DFT results

According to vdW-DF2, ZrIr₂Si (space group Cmcm, No. 63) (-0.75% (010) biaxial strain) has a density of states within about 0.2 eV of the Fermi level of 0.572 states/eV per atom.

According to DFT (r2SCAN), WSi (space group P2₁3, No. 198) (uniaxial strain ∥ [111]: +1.5%) has a density of states within about 0.2 eV of the Fermi level of 0.550 states/eV per atom, an energy relative to the unstrained cell of 3.517 meV/atom and a uniaxial stress, positive in tension of 5.232 GPa.

At the r²SCAN+SOC level, VMoNi₈ (space group P4/m, No. 83) (uniaxial strain ∥ [100]: +1.6%) shows a density of states within about 0.2 eV of the Fermi level of 1.090 states/eV per atom.

According to hybrid DFT (HSE06), PtMo2Se2Te4 (space group P-6m2) (+2% biaxial strain in the (0001) plane, other dimensions held) has a density of states within about 0.2 eV of the Fermi level of 0.235 states/eV per atom.

According to DFT (LDA), ZrAgGe2 (space group P4/nmm) (remark: doubtful) has a density of states within about 0.2 eV of the Fermi level of 0.439 states/eV per atom.

According to TM, Au₃Cu₂ (space group R3̄m, No. 166) (at the lattice parameters of Pd₃Cu₂) (remark: doubtful: the cell isn't fully relaxed) has a density of states within about 0.2 eV of the Fermi level of 0.281 states/eV per atom.

At the BEEF-vdW level, ZrRh₄Ga₃ (space group R3̄m, No. 166) (-2% (0001) biaxial strain) shows a density of states within about 0.2 eV of the Fermi level of 0.518 states/eV per atom.

According to revTPSS, Ca₂CdPt₄Ge₃ (space group P4̄m2, No. 115) has a density of states within about 0.2 eV of the Fermi level of 0.544 states/eV per atom.

At the rMGGAC level, 2H-NbS₂ (uniaxial strain ∥ [112̄0]: +1%) shows a density of states within about 0.2 eV of the Fermi level of 0.904 states/eV per atom.

According to DFT (LDA), Pt₆CdAl (space group P4/mmm, No. 123) (at the lattice parameters of Pt₆InAl) has a density of states within about 0.2 eV of the Fermi level of 0.828 states/eV per atom.

According to LAK, Co₂VSi₂ (space group I4/mmm, No. 139) (at the lattice parameters of Co₂ZrSi₂) has a density of states within about 0.2 eV of the Fermi level of 0.426 states/eV per atom, a spin polarisation near the Fermi level of -47.69 % and a largest spin moment on one atom of 1.829 μB.

At the DFT (r2SCAN) level, RhPtCuAl₆ (space group P4mm, No. 99) shows a density of states within about 0.2 eV of the Fermi level of 0.410 states/eV per atom.

At the DFT (r2SCAN) level, ZrCoZn₅ (space group P4/mmm, No. 123) (-0.8% (001) biaxial strain) shows a density of states within about 0.2 eV of the Fermi level of 0.630 states/eV per atom, an energy relative to the unstrained cell of 0.856 meV/atom and a mean in-plane stress, positive in tension of -0.508 GPa.

According to TM, Co₂Cu₄Al (space group C2/m, No. 12) has a density of states within about 0.2 eV of the Fermi level of 0.652 states/eV per atom, a spin polarisation near the Fermi level of -34.47 % and a largest spin moment on one atom of 1.135 μB.

According to mBEEF, NiWSb₂ (space group P6₃/mmc, No. 194) has a density of states within about 0.2 eV of the Fermi level of 0.395 states/eV per atom.

At the hybrid DFT (HSE06) level, infinite-layer CaFeO₂ (space group P4/mmm, No. 123) (pressure: 4 GPa) (remark: doubtful) shows a density of states within about 0.2 eV of the Fermi level of 0.027 states/eV per atom.

At the PBEsol+U+SOC level, YVO₃ (space group Pm3̄m, No. 221) shows a density of states within about 0.2 eV of the Fermi level of 0.523 states/eV per atom and a largest orbital moment on one atom, in size of 0.006 μB.

According to r²SCAN+SOC, CrCd₃ (space group Pm3̄m, No. 221) (remark: not the ground state) has a density of states within about 0.2 eV of the Fermi level of 0.420 states/eV per atom, a largest spin moment on one atom of 3.998 μB and a largest orbital moment on one atom, in size of 0.028 μB.

At the WC level, Hf3NiO (space group Cmcm) (on the lattice of Hf3NiN) shows a density of states within about 0.2 eV of the Fermi level of 0.687 states/eV per atom.

According to hybrid DFT (HSE06), FeCo₃N (space group Pm3̄m, No. 221) (ε = +2.4% along [110], all other strain components zero) has a density of states within about 0.2 eV of the Fermi level of 0.114 states/eV per atom, a spin polarisation near the Fermi level of -45.25 % and a largest spin moment on one atom of 3.409 μB.

According to DFT-PBEsol, YPd₂Zn (space group Pmma, No. 51) (at the lattice parameters of YNi₂Zn) has a density of states within about 0.2 eV of the Fermi level of 0.499 states/eV per atom.

According to DFT (r2SCAN), VAsSiO (space group Pmma) has a density of states within about 0.2 eV of the Fermi level of 0.326 states/eV per atom, a spin polarisation near the Fermi level of 36.23 % and a largest spin moment on one atom of 1.985 μB.

According to DFT (r2SCAN), BaMgAg₂Au₃ (space group C2, No. 5) has a density of states within about 0.2 eV of the Fermi level of 0.310 states/eV per atom, a shear modulus (Hill average) of 24.09 GPa, a Young's modulus (Hill average) of 65.20 GPa, a Poisson's ratio (Hill average) of 0.353, a longitudinal speed of sound in a polycrystal of 3.144 km/s and a transverse speed of sound in a polycrystal of 1.498 km/s.

At the DFT (LDA) level, Mg4ZrAg5 (space group P4/mmm) shows a density of states within about 0.2 eV of the Fermi level of 0.457 states/eV per atom.

At the hybrid DFT (HSE06) level, TiZrTaSe₆ (space group P3m1, No. 156) (-3% (0001) biaxial strain) shows a density of states within about 0.2 eV of the Fermi level of 0.271 states/eV per atom.

According to hybrid DFT (HSE06), HfNi₂Si₂ (space group I4/mmm, No. 139) has a density of states within about 0.2 eV of the Fermi level of 0.320 states/eV per atom.

At the DFT (r2SCAN) level, LiNi₅ (space group P6̄2m, No. 189) shows a density of states within about 0.2 eV of the Fermi level of 1.206 states/eV per atom, a spin polarisation near the Fermi level of -75.68 % and a largest spin moment on one atom of 0.758 μB.

At the DFT (r2SCAN) level, IrCu₆ (space group R3̄m, No. 166) (uniaxial strain ∥ [0001]: -0.5%) shows a density of states within about 0.2 eV of the Fermi level of 0.382 states/eV per atom, an energy relative to the unstrained cell of 0.326 meV/atom and a uniaxial stress, positive in tension of -1.451 GPa.

At the vdW-DF-C09 level, Ba₆AlSbP (space group P6̄, No. 174) shows a density of states within about 0.2 eV of the Fermi level of 0.749 states/eV per atom.

According to AM05, Ba₃Sn₂Ge₂ (space group Immm, No. 71) (at the lattice parameters of Ba₃Ga₂Ge₂) has a density of states within about 0.2 eV of the Fermi level of 0.552 states/eV per atom.

According to PBEsol+SOC, CoPtPdNi₅ (space group P4/mmm, No. 123) has a density of states within about 0.2 eV of the Fermi level of 1.425 states/eV per atom, a largest spin moment on one atom of 1.856 μB and a largest orbital moment on one atom, in size of 0.088 μB.

According to DFT-PBEsol, ReRh5Ni2 (space group I4/mmm) (at 8 GPa) has a density of states within about 0.2 eV of the Fermi level of 1.191 states/eV per atom, a spin polarisation near the Fermi level of -5.59 % and a largest spin moment on one atom of 0.136 μB.